| Formula | Symmetry | Case | Method | Remark | Result |
|---|---|---|---|---|---|
| alpha-MgCl2 | R-3m | sheet, 4 layers | r2SCAN+D3(BJ) | - | mean electron effective mass 0.36 electron masses |
| AgBaSbSe₃ | P2₁/m, no. 11 | Bi_Sb, 1 out of 4 | hybrid DFT (HSE06) | - | calculated widest gap near the Fermi level 1.329 eV; calculated gap between filled and empty levels 1.329 eV |
| Ba₂SrNBi | P4/mmm, no. 123 | neutral V_Sr, cell size N_atoms = 30 | HSEsol | doubtful | net spin moment of the cell 2 μB |
| Sn₃Au₂ | R3̄c, no. 167 | (101̄1) surface plane, 11.7 Å slab | r2SCAN-L | doubtful: it includes the strain energy of another functional's geometry | surface energy 0.36 J/m² |